Simulation summary

- dissociative ionization of gaseous AlOF into AlO + F⁺ + 2 e⁻ by electron impact: B2GP-PLYP-D3(BJ)//ωB97X-D3(BJ) (remark: not checked against measurements) thermodynamic energy threshold E_thr at 0 K 23.44 eV
- H⁻ + C2F3⁺ ion-pair channel of gas-phase C2HF3 under electron impact, parent molecule: trifluoroethylene: ωB97M-V//ωB97X-D3(BJ) (remark: not checked against measurements; a ground state's spin is unsure) thermodynamic energy threshold E_thr at 0 K 14.15 eV
- the gas-phase dissociative ionization e⁻ + Ru(allyl)I(CO)2 → Ru(allyl)(CO)2⁺ + I + 2 e⁻: PBE0-D3(BJ)//ωB97X-D3(BJ) (remark: not checked against measurements) thermodynamic energy threshold E_thr at 0 K 9.47 eV
- gas-phase dissociative electron attachment e⁻ + Ru(EtCp)Et(CO)2 → Ru(EtCp)Et(CO)⁻ (rearranged) + CO: r²SCAN-D4//ωB97X-D3(BJ) (remark: not checked against measurements) thermodynamic energy threshold E_thr at 0 K 1.00 eV
- dissociative ionization of gaseous AsOBr3 into AsBr3 + O⁺ + 2 e⁻ by electron impact: ωB97M-V//ωB97X-D3(BJ) (remark: not checked against measurements) thermodynamic energy threshold E_thr at 0 K 16.70 eV
- gas-phase ion-pair formation e⁻ + SiMe → Si⁺ + CH3⁻ + e⁻: ωB97M-V//ωB97X-D3(BJ) (remark: not checked against measurements) thermodynamic energy threshold E_thr at 0 K 10.87 eV
- gas-phase dissociative ionization e⁻ + Ir(MeCp)(CO) → Ir(CO) + MeCp⁺ + 2 e⁻: PBE0-D3(BJ)//ωB97X-D3(BJ) (remark: not checked against measurements; a ground state's spin is unsure) thermodynamic energy threshold E_thr at 0 K 11.10 eV
- H⁻ + Si(NSi2H6)⁺ ion-pair channel of gas-phase SiH(NSi2H6) under electron impact: CCSD(T)//ωB97X-D3(BJ) (remark: not checked against measurements) thermodynamic energy threshold E_thr at 0 K 8.80 eV